Simulation summary

Compound  Symmetry  Theory  Remark  Result
copper tungsten selenide  #121  r²SCAN + SOC  The undoped crystal's own electrons and holes change the coefficient by 10 μV/K or more up to 10¹⁸ per cm³ at 900 K, and the second set's often at heavier doping and lower temperature too. Those values hang on the gap, and on giving electrons and holes the same relaxation time. r2SCAN usually makes a gap too narrow. HSE06 gives these bands a gap of 1.89 eV  intrinsic Seebeck coefficient at 900 K 446 μV/K
BaAsS3  #14  r²SCAN+rVV10  -  upper limit of the phonon spectrum 460 cm^-1; frequency of the highest longitudinal optical (LO) mode at the Γ point 460 cm^-1; average phonon frequency ⟨ω⟩ 193 cm^-1; Θ_D from the first moment of the phonon DOS 370 K; width of the widest forbidden frequency range between phonon bands 93 cm^-1; energy of zero-point lattice vibrations 35.9 meV atom⁻¹